Simulation summary

DFT-r2SCAN run on PdScLiGe (110) surface (F-43m, #216), 8.8 Å film finished: surface energy σ = 1.14 J/m^2
DFT-PBEsol run on Os2SrO6 (11-20) surface (P-31m, #162), 10.6 Å film (remark: doubtful: the cells may differ in a second way, such as a distortion that only some of them made, so their differences needn't come from the stated change) finished: surface energy σ = 0.82 J/m^2